MgBe2Zn2S5 (space group R3m), R3m order with 20% unlike pairs by HSE06 hybrid DFT -> mean atomic volume 18.1 Å³/atom